Calculated properties

## C₁₄H₈Cl₂N₄O₂ [C2/m]
r2SCAN+rVV10 results
conduction-band density-of-states effective mass: 3.3 m0
Nc at 300 K: 1.5e+20 cm^-3
ΔE to next CB: 0.03 eV
hole density-of-states effective mass: 20 m0
effective density of states at the valence band edge at 300 K: 2.2e+21 cm^-3
ΔE(VB1–VB2): 0.01 eV